Crystal, Symmetry, System, Theory, Ionization energy [eV]
(010)-oriented K2BaCd2Te4 surface, C2/m, 9.2 Å film, HSE06, 4.22